{"compound": "copper niobium vanadium oxide (Cu2NbVO6)", "space_group": "R3, No. 146", "method": "hybrid DFT (HSE06)", "remark": "doubtful: the cell and its end members may not have kept one structure", "energy of mixing from CuVO3 and CuNbO3 in the R-3 structure [meV/atom]": 9.734}